{"compound": "NaBi2H2I", "space_group": "P-3m1", "method": "DFT-LDA", "formation energy [eV per atom]": -0.07}
{"compound": "MgNa2SnTe4", "space_group": "I-4, No. 82", "method": "r2SCAN+rVV10", "formation energy [eV per atom]": -0.74}
{"compound": "BaInPb2Zn", "space_group": "I4mm, No. 107", "method": "r²SCAN", "formation energy [eV per atom]": -0.43}
{"compound": "AlGaY", "space_group": "P-6m2, No. 187", "method": "r²SCAN", "formation energy [eV per atom]": -0.66}
{"compound": "KSnCl3", "space_group": "R-3", "method": "r2SCAN+rVV10", "formation energy [eV per atom]": -1.64}
{"compound": "L10 InMg", "method": "r²SCAN", "formation energy [eV per atom]": -0.14}
{"compound": "PdAg2Cd", "space_group": "P4/mmm", "method": "r²SCAN", "formation energy [eV per atom]": -0.21}
{"compound": "ClY", "space_group": "P63/mmc, No. 194", "method": "r²SCAN", "formation energy [eV per atom]": -1.53}
{"compound": "rock-salt LaN", "space_group": "Fm-3m", "method": "r²SCAN", "formation energy [eV per atom]": -1.52, "observed": "formation enthalpy -72 kcal/mol (NaCl type)"}
{"compound": "Ba2BiAs2", "space_group": "Immm", "method": "r2SCAN+rVV10", "formation energy [eV per atom]": -1.07}
{"compound": "PdPtTe3", "space_group": "R-3m, No. 166", "method": "vdW-DF-cx", "formation energy [eV per atom]": -0.36}
{"compound": "Sn3WO6", "space_group": "R3", "method": "GGA-PBE", "formation energy [eV per atom]": -1.45}